First-principles data

rutile TiO2 with 1 Ti replaced by Gd and 1 by Ta in a supercell of 16 formula units, lowest in energy of the arrangements tried, relaxed to σij = 0, Cm space group; r2SCAN+rVV10 (remark: not checked against measurements; the rutile cell can't hold a distortion that may lower it); largest O displacement magnitude u_max from ideal positions: 0.41 Å